Simulation summary

PBEsol run on Hg4Be2Te5Se in Cm finished: highest zone-centre vibration of the computed cell = 472.3 cm⁻¹, energy of mixing from BeHg2Te3 and BeHg2Se3 in the Cmc21 structure = 0.621 meV/atom
r2SCAN run on GaSb finished: highest zone-centre vibration of the computed cell = 223.1 cm⁻¹